We ran harmonic transition-state theory on r2SCAN+rVV10//rev-vdW-DF2 on the hexagonal MoSi<sub>2</sub>(10-11) surface reaction Si<sub>2</sub>H<sub>6</sub>(ad) + Br(ad) → SiH<sub>3</sub>SiH<sub>2</sub>(ad) + HBr(ad) (Si termination) (remark: the same calculation in rev-vdW-DF2 missed its lab check on barriers; a bond is so stretched that an adsorbate may be little more than its pieces) and found that its log10 of the backward rate constant in s⁻¹ (300 °C, per site at unit coverages) is 2.5.

We ran harmonic transition-state theory on RPBE//rev-vdW-DF2 on the dissociation of adsorbed BBr into adsorbed B and Br on Mo(111) (remark: no saddle, as the path falls straight to the products; a reactant or product has no intact minimum) and found that its log10 of the backward rate constant in s⁻¹ (300 °C, per site at unit coverages) is -11.5.

When the reaction RuO2* → RuO* + O* on Ru(0001) precovered with 3.9 C per nm² (1.02 nm² cell) is calculated with harmonic transition-state theory on rev-vdW-DF2 (remark: this method missed its lab check on clean surfaces' barriers; the layer rearranges into a higher form than its reference, and a lower one may exist; the search may have missed a lower arrangement of the layer), the log10 of the backward rate constant in s⁻¹ (300 °C, per site at unit coverages) is 9.1.